Calculated properties

formula	symmetry	theory	remark	result
Sc$_4$GeSe$_2$S	P2/m	r2SCAN	-	stiffness coefficient c$_{46}$ 18.8 GPa
LaCuMgTe$_3$	P2$_1$/m	r2SCAN+rVV10	-	stiffness coefficient c$_{46}$ -1.2 GPa
AgCoSe$_4$	P2/m	r2SCAN	-	stiffness coefficient c$_{46}$ -8.9 GPa
CsBaTaS$_4$	P2$_1$/m	r2SCAN+rVV10	-	stiffness coefficient c$_{44}$ 7.4 GPa; stiffness coefficient c$_{55}$ 10.1 GPa; stiffness coefficient c$_{66}$ 4.2 GPa; stiffness coefficient c$_{15}$ -11.3 GPa; stiffness coefficient c$_{25}$ -1.2 GPa; stiffness coefficient c$_{35}$ 0.2 GPa
cupric selenite (CuSeO$_3$)	P2$_1$/m	r2SCAN+rVV10	-	stiffness coefficient c$_{44}$ 28.3 GPa; stiffness coefficient c$_{55}$ 11.9 GPa; stiffness coefficient c$_{66}$ 10.9 GPa; stiffness coefficient c$_{15}$ 0.4 GPa; stiffness coefficient c$_{25}$ -10.3 GPa; stiffness coefficient c$_{35}$ 8.2 GPa
WOI$_3$	P4$_2$/mnm	r2SCAN+U+rVV10	-	stiffness coefficient c$_{11}$ 26.3 GPa; stiffness coefficient c$_{12}$ 9.6 GPa; stiffness coefficient c$_{13}$ 5.4 GPa; stiffness coefficient c$_{33}$ 280 GPa; stiffness coefficient c$_{44}$ 10.9 GPa; stiffness coefficient c$_{66}$ 10.6 GPa
Mn2FeGaO6	P1	r2SCAN+U	-	stiffness coefficient c$_{24}$ 10.5 GPa; stiffness coefficient c$_{25}$ -5.5 GPa; stiffness coefficient c$_{26}$ 0.1 GPa; stiffness coefficient c$_{34}$ 27.1 GPa; stiffness coefficient c$_{35}$ 0.6 GPa; stiffness coefficient c$_{36}$ -0.9 GPa
BaTi$_6$O$_{12}$	P-1	r2SCAN+U	-	stiffness coefficient c$_{24}$ 12.2 GPa; stiffness coefficient c$_{25}$ -13.9 GPa; stiffness coefficient c$_{26}$ 20.3 GPa; stiffness coefficient c$_{34}$ -4.2 GPa; stiffness coefficient c$_{35}$ 7.9 GPa; stiffness coefficient c$_{36}$ -15.7 GPa
CuPt$_3$O$_6$	Cmmm	r2SCAN	elastically unstable	stiffness coefficient c$_{11}$ 334 GPa; stiffness coefficient c$_{12}$ 166 GPa; stiffness coefficient c$_{13}$ 142 GPa; stiffness coefficient c$_{22}$ 358 GPa; stiffness coefficient c$_{23}$ 164 GPa; stiffness coefficient c$_{33}$ 342 GPa
Y$_5$Bi$_3$	Pnma	r2SCAN+rVV10	-	stiffness coefficient c$_{11}$ 113 GPa; stiffness coefficient c$_{12}$ 40.9 GPa; stiffness coefficient c$_{13}$ 33.3 GPa; stiffness coefficient c$_{22}$ 119 GPa; stiffness coefficient c$_{23}$ 37.9 GPa; stiffness coefficient c$_{33}$ 110 GPa
Cu2HgSnTe2S2	C2	r2SCAN+rVV10	-	stiffness coefficient c$_{11}$ 91.4 GPa; stiffness coefficient c$_{12}$ 53.5 GPa; stiffness coefficient c$_{13}$ 42.4 GPa; stiffness coefficient c$_{22}$ 79.2 GPa; stiffness coefficient c$_{23}$ 51.8 GPa; stiffness coefficient c$_{33}$ 86.6 GPa
FeNi6Zn	P4/mmm	r2SCAN	-	stiffness coefficient c$_{11}$ 274 GPa; stiffness coefficient c$_{12}$ 159 GPa; stiffness coefficient c$_{13}$ 168 GPa; stiffness coefficient c$_{33}$ 268 GPa; stiffness coefficient c$_{44}$ 138 GPa; stiffness coefficient c$_{66}$ 137 GPa